Computed values

PBEsol predicts that Ba2Sc4HfZrO12 in Pm has an electron effective mass of 1.38 m0.
PBEsol predicts that Ga2Al2GeO8 in C2/m has an electron effective mass of 0.34 m0.
PW91 predicts that InBN2 in P3m1 has an electron effective mass of 0.16 m0.
rev-vdW-DF2 predicts that famatinite-type Ga3AlAs4 (+2% uniaxial strain along [100]) has an electron effective mass of 0.04 m0.
LDA gives CdZn3S2Se2 in P3m1 an electron effective mass of 0.08 m0.
PBEsol predicts that titanium orthosilicate (TiSiO4) in P21 (on the lattice of SiGeO4) has an electron effective mass of 4.63 m0.
PBEsol gives nitratine (nitrate of soda) in R-3c (at 8 GPa) (remark: doubtful) an electron effective mass of 2.74 m0.
LDA predicts that PbZnSSe in P3m1 has an electron effective mass of 0.35 m0.